Calculated properties

Sn<sub>2</sub>(SO<sub>4</sub>)<sub>3</sub> [#2], H<sub>i</sub>
functional: DD-RSH-CAM
remark: further charges may be stable
(+/−) CTL above the VBM: 3.85 eV
(+/−) CTL below the CBM: 2.55 eV

stannite-type CuZn<sub>2</sub>GaSe<sub>4</sub>, Cu<sub>Zn</sub>
functional: DD-RSH-CAM
acceptor ionization energy (0/−): 1.15 eV
(0/−) CTL below the CBM: 1.28 eV

orpiment (As<sub>2</sub>S<sub>3</sub>), Mg<sub>As</sub>, site 4e at 0.1 0.31 0.23
functional: r2SCAN+rVV10 with HSE06 band edges
(3+/+) CTL above the VBM: 0.27 eV
(3+/+) CTL below the CBM: 2.45 eV
(+/−) CTL above the VBM: 0.96 eV
(+/−) CTL below the CBM: 1.76 eV

β-Li3TaO4 [C2/c], O vacancy, site 8f at 0.2 0.12 0.37
functional: DD-RSH-CAM
remark: further charges may be stable
(2+/+) CTL above the VBM: 5.05 eV
(2+/+) CTL below the CBM: 2.90 eV
(+/0) CTL above the VBM: 5.76 eV
donor ionization energy (+/0): 2.18 eV
acceptor ionization energy (0/−): 6.45 eV
(0/−) CTL below the CBM: 1.50 eV